reaction 2 NiCp2(g) + 3 SiH2Cl2(g) → Ni2Si(s) + 4 CpH(g) + 2 SiCl2(g) + 2 HCl(g); ωB97M-V with measured sublimation enthalpies and rev-vdW-DF2's formation energy of the solid (remark: this method missed its lab check); reaction enthalpy at 298 K: 1.17 eV
gaseous Al(acac)I2, 10 Pa in 100 Pa of N2, acac: acetylacetonate; unimolecular rate theory on CCSD(T)//PBE0-D3(BJ) (remark: the same calculation in ωB97M-V missed its lab check on main-group rates; faster routes may be missing); log10 of an upper bound on the total one-step unimolecular decomposition rate in s⁻¹ (100 °C): -28.2; log10 of an upper bound on the total one-step unimolecular decomposition rate in s⁻¹ (200 °C): -18.3; log10 of an upper bound on the total one-step unimolecular decomposition rate in s⁻¹ (300 °C): -12.6; log10 of an upper bound on the total one-step unimolecular decomposition rate in s⁻¹ (400 °C): -8.6; temperature at which an upper bound on the total one-step unimolecular decomposition rate reaches 0.01 s⁻¹: 670 °C
OH-terminated amorphous Ta<sub>2</sub>O<sub>5</sub> (4.7 OH nm⁻²), reaction aniline → NHPh* + H* (by N-H scission), 1.27 nm² cell; rev-vdW-DF2//r2SCAN+rVV10 (remark: r2SCAN+rVV10 missed its lab check on barriers; one patch of a glass that a learned potential made; the slab has a lower form); activation barrier (from the adsorbed state): 1.36 eV; transition-state energy (relative to the separated reactants): 0.01 eV
clean Co(0001), C atom (bonded to 2 O and C) of intact adsorbed acetic acid, coverage 1.19 per nm²; RPBE ΔSCF on r2SCAN+rVV10 geometries (remark: not checked against measurements); core-level C 1s binding-energy shift (relative to C bonded to 2 O and C in gaseous AcOH, after adding the adsorbate-free surface's work function): -2.88 eV
H loss from SiHN(CH<sub>3</sub>)<sub>2</sub>* to give SiN(CH<sub>3</sub>)<sub>2</sub>* and H* on the Si-terminated (10-11) facet of hexagonal-phase MoSi<sub>2</sub>; harmonic transition-state theory on optB88-vdW//rev-vdW-DF2 (remark: the same calculation in rev-vdW-DF2 missed its lab check on barriers); log10 of the forward rate constant in s⁻¹ (200 °C): 4.6; log10 of the forward rate constant in s⁻¹ (300 °C): 6.2; log10 of the forward rate constant in s⁻¹ (400 °C): 7.3; log10 of the backward rate constant in s⁻¹ (300 °C, per site at unit coverages): 2.3
amorphous InGaZnO<sub>4</sub> generated with a cooling rate of 270 K/ps, Zn atom (bonded to 3 O; 2.67 Å from the defect) at interstitial H (charge -1; as a hydroxyl; nearest metals Ga at 2.6 Å, Zn at 2.6 Å, Ga at 2.7 Å, Zn at 2.7 Å and In at 3.0 Å); r²SCAN (remark: not checked against measurements; a learned potential made the glass; it may ionize in a larger cell; metals trap two of the electrons, and in HSE06 such forms are almost never as stable as charge +1; includes a lasting rearrangement of the glass; without the cell's charged background, about 0.2 eV higher per unit of positive charge; with the core hole its sign may differ); initial-state Zn 1s binding-energy shift (relative to its element's mean in the defect-free film): 0.47 eV; initial-state Zn 1s binding-energy shift (relative to the same atom without the defect): 0.27 eV
3-atom molybdenum nucleus on the surface of monolayer MoSe<sub>2</sub>, lowest form found, unreacted with the surface; rev-vdW-DF2 (remark: the same calculation in r2SCAN+rVV10 missed its lab check; rests on an intact structure that is metastable against reacting with the surface; the flat form isn't level); binding energy per atom against isolated adatoms (positive if bound): 2.12 eV; energy to detach one atom as an isolated adatom: 2.87 eV; energy per atom relative to the bulk metal: 3.51 eV; binding energy per atom against free atoms (positive if bound): 3.25 eV
amorphous Si3N4 with 4.3 NH2 and 4.3 NH per nm², reaction [C5H7O2]* + Ru(EtCp)(NC4H4) → EtCp* + [C5H7O2]Ru(NC4H4) (Ru(EtCp)(NC4H4) = (ethylcyclopentadienyl)(pyrrolyl)ruthenium) at a full inhibitor layer of acetylacetone (enol) (bound by Hacac + NH2* → C5H7O2* + NH3; 3.4 per nm²), less one molecule per cell,, 1.16 nm² cell; HSE06-D3(BJ)//r2SCAN+rVV10 (remark: not checked against measurements; from a constrained structure, not a true saddle; its edge-sharing tetrahedra may be unusually reactive; one patch of a glass that a learned potential made; the slab has a lower form); transition-state energy (relative to the separated reactants): 5.93 eV; activation barrier (from the adsorbed state): 6.74 eV
hydroxylated monoclinic HfO<sub>2</sub>(-111) with 2.3 terminal and 2.3 bridging OH/nm², reaction O-H* + Hf(NEtMe)4 → O-Hf(NEtMe)3* + HNEtMe (first ligand exchange), 1.31 nm² cell; HSE06-D3(BJ)//r2SCAN+rVV10 (remark: not checked against measurements); adsorption energy before reaction (negative if bound): -2.75 eV; reaction energy (from the separated reactants to the separated products): -3.47 eV; reaction energy (from the separated reactants to the separated products, at the best site found): -3.53 eV; reaction energy (from the separated reactants to the adsorbed products, before desorption): -3.35 eV
zinc-blende cadmium sulfide, Mo atom occupying a Cd lattice site; r²SCAN (remark: the spin is unsure); unpaired electrons (charge +2): 2; unpaired electrons (charge +1): 3; local moment on the Mo atom (charge +2, in its PAW sphere): 1.57 μB; local moment on the Mo atom (charge +1, in its PAW sphere): 2.30 μB
gas-phase reaction [SnH2]2 → 2 SnH2; a collision-limit estimate on r2SCAN-D4//PBE0-D3(BJ) (remark: not checked against measurements); log10 of an upper bound on the high-pressure rate constant in s⁻¹ (200 °C): -1.9; log10 of an upper bound on the high-pressure rate constant in s⁻¹ (300 °C): 1.4; log10 of an upper bound on the high-pressure rate constant in s⁻¹ (400 °C): 3.7
polar orthorhombic (Pca21) Hf<sub>0.5</sub>Zr<sub>0.5</sub>O<sub>2</sub> with Er on 18.8% of the cation sites and compensating vacancies on 4.69% of the O sites, stress-free, one quasi-random Hf13Zr13Er6O61 cell; HSE (remark: the polar phase is strongly distorted; a more distorted form of the stress-free polar phase is lower); mean static permittivity (at fixed strain): 24.9; static permittivity along the long axis a (at fixed strain): 20.8; static permittivity along b (at fixed strain): 23.8; static permittivity along the polar axis c (at fixed strain): 30.0
α-Al2O3 in R-3c, interstitial H next to interstitial O, in its lowest form at each charge; HSE (remark: not checked against measurements); lowest principal value of the elastic dipole (positive if it expands the crystal) (charge +1, Fermi level at the valence band top): 10.8 eV; middle principal value of the elastic dipole (positive if it expands the crystal) (charge +1, Fermi level at the valence band top): 17.4 eV; highest principal value of the elastic dipole (positive if it expands the crystal) (charge +1, Fermi level at the valence band top): 24.8 eV
a single Cu adatom on Cu(100) under 1.5% of biaxial compression; RPBE (remark: not checked against measurements); hopping diffusion barrier in the easiest direction: 0.477 eV; barrier for exchange with a surface atom: 0.897 eV
low quartz (silica), Cu atom occupying a Si lattice site, net spin 2 μB at charge -1 and 1 μB at charge -2; HSE (remark: such values missed their lab check); emission width at 0 K (electron capture at charge -1): 0.60 eV; emission width at 0 K (hole capture at charge -2): 0.59 eV
gaseous PtBr2, name: platinum dibromide; B2GP-PLYP-D3(BJ)//ωB97X-D3(BJ) (remark: not checked against measurements); vertical ionization energy: 10.09 eV; vertical electron affinity: 3.47 eV; adiabatic electron affinity: 3.57 eV; anion vertical detachment energy: 3.75 eV
D022 Al3Ti in I4/mmm, D022 structure; r²SCAN (remark: not checked against measurements); ballistic conductance per area (across the (001) plane): 0.498 ×10¹⁵ S/m²; ballistic conductance per area (across the (100) plane): 0.551 ×10¹⁵ S/m²; ballistic conductance per area (across the (110) plane): 0.494 ×10¹⁵ S/m²; ballistic conductance per area (across the (101) plane): 0.546 ×10¹⁵ S/m²; ballistic conductance per area (across the (111) plane): 0.505 ×10¹⁵ S/m²; ballistic conductance per area (mean over all planes): 0.524 ×10¹⁵ S/m²
cluster of 3 Rh atoms on Si(111) terminated by a single H on each top Si atom, lowest form found, including any reaction with the surface; r2SCAN+rVV10 (remark: this method missed its lab check; it reacts with the surface, and a lower structure may well be missing); binding energy per atom against isolated adatoms (positive if bound): 0.62 eV; energy per atom relative to the bulk metal: 0.59 eV; binding energy per atom against free atoms (positive if bound): 5.20 eV
wurtzite AlN with Mg on 16.7% of the cation sites and Zr on 16.7% of the cation sites, (0001) film at +1% biaxial strain, one quasi-random Al32Mg8Zr8N48 cell; r2SCAN+rVV10 (remark: this method missed its lab check); electromechanical coupling kt²: 22.6 %
iridium (Ir) in Fm-3m, cubic, free-standing (111) slab, 1.11 nm thick,, 5 atomic layers, with 7.8 N atoms/nm² adsorbed in an ordered layer on the top face, 300 K, current along [10-1]; r²SCAN (remark: not checked against measurements; the adsorbed layer is unstable against desorbing as molecules; for the clean film: its moments are unsure); ratio to the clean film's ballistic conductance (along the same crystal direction): 0.805
H2 adsorbed on Si-terminated MnP-type RhSi(011) (axes b < a < c); rev-vdW-DF2 (remark: this method missed its lab check); adsorption energy (negative if bound): -0.05 eV
substrate-free brookite-type TiO<sub>2</sub> film ((001) orientation, 6 cation layers), indexed on a 9.2 × 5.4 × 5.1 Å cell, with 7 H2O taken up on each face per 50 Å² cell; r2SCAN+rVV10 (remark: not checked against measurements; some molecules are loosely bound and turn easily; sensitive to the arrangement of H); magnitude of the difference between its faces' vacuum levels: 0.01 eV; change in ionisation energy from the bare film (from the bulk band edge, mean of both faces): -0.62 eV
monoclinic P21/c HfO<sub>2</sub> with 6.25% cation-site Al doping and 1.56% of O sites vacant for charge compensation, clamped to the polar phase's (111) plane at +2% biaxial strain, in its own lowest orientation, one quasi-random Hf30Al2O63 cell; HSE06 on r2SCAN+rVV10 geometries (remark: not checked against measurements); highest filled level relative to the polar Pca21 film's (aligned at the anions): -0.11 eV; lowest empty level relative to the polar Pca21 film's (aligned at the anions): 0.07 eV
the gas-phase dissociation AlCl(NMe2) → Al(NMe2) + Cl; B2GP-PLYP-D3(BJ)//ωB97X-D3(BJ) (remark: not checked against measurements); bond dissociation energy at 0 K: 3.33 eV
clean Ru(0001), F atom (bonded to C) of intact adsorbed CF2, coverage 0.99 per nm²; PBEsol ΔSCF on r2SCAN+rVV10 geometries (remark: not checked against measurements); core-level F 1s binding-energy shift (relative to F bonded to C in gaseous CF2, after adding the adsorbate-free surface's work function): -4.77 eV
wurtzite GaN in P63mc, interstitial W, in its lowest form at each charge; HSE (remark: not checked against measurements); lowest principal value of the elastic dipole (positive if it expands the crystal) (charge +4, Fermi level at the valence band top): 18.3 eV; middle principal value of the elastic dipole (positive if it expands the crystal) (charge +4, Fermi level at the valence band top): 32.7 eV; highest principal value of the elastic dipole (positive if it expands the crystal) (charge +4, Fermi level at the valence band top): 33.9 eV
protolytic cleavage of a ligand from WF<sub>6</sub> by CH<sub>3</sub>CH(CH<sub>3</sub>)OH yielding W(CH<sub>3</sub>CH(CH<sub>3</sub>)O)F<sub>5</sub> and HF in the gas phase; ωB97M-V//ωB97X-D3(BJ) (remark: this method missed its lab check on transition metals' reaction enthalpies); reaction enthalpy at 298 K: -22.9 kJ/mol; Gibbs energy of reaction at 100 °C and 1 bar: -18.7 kJ/mol; Gibbs energy of reaction at 200 °C and 1 bar: -16.7 kJ/mol; Gibbs energy of reaction at 300 °C and 1 bar: -14.7 kJ/mol; Gibbs energy of reaction at 400 °C and 1 bar: -12.7 kJ/mol
3C-SiC crystal (F-43m) with 1.8×10²¹ boron atoms per cubic centimeter incorporated on 3.7% of its silicon sites, periodic array of neutral dopants, at the undoped r2SCAN lattice, no spin-orbit coupling; HSE06 on r2SCAN geometries (remark: this method missed its lab check); optical effective mass of the holes: 0.675 m_e; unscreened plasma energy: 1.91 eV
HfZrO4 in Pc, N on O's site next to Si on Hf's site, polar orthorhombic phase, Hf and Zr in alternate (001) planes, charge -1, on the O site with 2 Hf at 2.12 to 2.24 Å and 2 Zr at 2.15 to 2.26 Å; r²SCAN (remark: such values missed their lab check); initial-state O 1s binding-energy shift from the perfect crystal (one atom 3.2 Å from the defect's centre, the higher in value of 2 sorts there): -0.70 eV; initial-state O 1s binding-energy shift from the perfect crystal (one atom 3.4 Å from the defect's centre): -0.14 eV; initial-state O 1s binding-energy shift from the perfect crystal (one atom 3.7 Å from the defect's centre, the lower in value of 2 sorts there): -0.17 eV; initial-state O 1s binding-energy shift from the perfect crystal (one atom 3.7 Å from the defect's centre, the higher in value of 2 sorts there): -0.07 eV
PbNb3S6 in P63/mcm; r²SCAN; lattice constant a: 5.841 Å; lattice constant c: 14.889 Å
Σ3 (55-1)/(117) asymmetric tilt boundary with a [1-10] tilt axis in diamond-structured C; GGA-PBEsol (remark: not checked against measurements; the boundary was relaxed in a higher electronic state); grain boundary energy: 2.923 J/m²
polar Pca2₁ phase of Hf<sub>0.5</sub>Zr<sub>0.5</sub>O<sub>2</sub> with 6.25 cat.% Ge, (001) film at -1% biaxial strain, one quasi-random Hf15Zr15Ge2O64 cell, single domain, axis 1 the long one and 3 along the polarization as counted from fluorite; GGA-PBEsol (remark: not checked against measurements); piezoelectric constant e33: -1.37 C/m²; piezoelectric constant e31: -1.80 C/m²; piezoelectric constant e32: -1.76 C/m²; piezoelectric constant e15: -0.27 C/m²; piezoelectric constant e24: 0.85 C/m²